Simulation summary

Bi7SbP6Se2 (space group Cm) by PET-OMat-S (machine-learned potential) → arithmetic mean of the Voigt and Reuss shear moduli 17.18 GPa, Hill Young's modulus EH 45.01 GPa, maximum phonon frequency at Γ (simulation cell) 259.3 cm^-1, excess enthalpy over a mechanical mixture of Pm Bi4P3Se and Pm Sb4P3Se 1.086 meV atom⁻¹, Poisson's ratio (Hill) 0.310, vL (polycrystal) 2.904 km/s
Ba2MgS2I2 (space group I4/mmm) by hybrid DFT (HSE06) → arithmetic mean of the Voigt and Reuss shear moduli 18.77 GPa, Hill Young's modulus EH 47.14 GPa, C11 68.92 GPa, C12 27.97 GPa, C13 16.16 GPa, C33 43.04 GPa
Ag2SbS3 (space group Imm2) by DFT-PBEsol → arithmetic mean of the Voigt and Reuss shear moduli 13.12 GPa, Hill Young's modulus EH 36.00 GPa, Poisson's ratio (Hill) 0.372, vL (polycrystal) 3.526 km/s, polycrystalline transverse sound velocity 1.593 km/s, θD from the mean sound velocity 187.5 K
RbLiHgF6 (space group P312) by PET-MAD-S 1.6 (machine-learned potential) → arithmetic mean of the Voigt and Reuss shear moduli 9.63 GPa, Hill Young's modulus EH 25.82 GPa, C11 40.98 GPa, C12 22.97 GPa, C13 18.46 GPa, C33 41.43 GPa